First-principles data

MACE-MPA-0 (machine-learned potential) predicts that VPd5Te (P4/mmm) has a B0 of 109 GPa.
vdW-DF2 gives VSn2PtTe8 (P3m1) a magnetic moment per atom of 0.1 μB/atom.
LDA predicts that NiAuAgIn (I-4m2) (pressurized to 6 GPa) has an average DOS within approximately ±0.4 eV of the Fermi level of 0.419 states/eV per atom.
HSE06 predicts that RuTi2O6 (P312) has a theoretical band gap Eg of 0.0 eV.
r2SCAN predicts that ordered Zr0.5Hf0.5S1.75Se0.25 (Cm) has an average of the 6 shortest interatomic distances from the Hf site of 2.555 angstrom.
rSCAN gives Rb2SBr4 (I4/mmm) an atomic volume of 38 Å3/atom.
MACE-MPA-0 (machine-learned potential) gives CoNi3PtGe (P3m1) a G_Hill of 45.03 GPa, an isotropic Young's modulus in the Voigt–Reuss–Hill (VRH) scheme of 125.6 GPa, a C11 of 308.0 GPa, a C12 of 184.0 GPa, a C13 of 130.5 GPa and a C33 of 285.0 GPa.
PBEsol predicts that Mg3Hg4Se7 (R3m) (remark: without LO-TO splitting) has a highest Γ-point phonon frequency of 304 1/cm.
PBEsol predicts that Ni2AuAgIn4 (P2/m) has an average DOS within approximately ±0.2 eV of the Fermi level of 0.417 states/eV per atom, a G_Hill of 24.53 GPa, an isotropic Young's modulus in the Voigt–Reuss–Hill (VRH) scheme of 67.71 GPa, a Poisson's ratio (Voigt–Reuss–Hill average) of 0.380, a longitudinal acoustic velocity (polycrystalline average) of 3.664 km/s and a polycrystalline transverse sound velocity of 1.612 km/s.
optB86b-vdW predicts that CdI2-type NiO2 (uniaxial strain ∥ [0001]: -1.5%) (remark: doubtful: it relaxed to a cell whose proportions differ from the given one's by over 8%) has a theoretical lowest direct bandgap of 0.938 eV.
HSE06 predicts that ordered MgSn0.75Ge0.25As2 (P1) has a maximum distance from Ge to its first-shell neighbors of 2.448 angstrom.
LDA predicts that Ba2Pt3HgSn4 (P-4m2) has a formation energy from the elements of -0.8 eV/atom.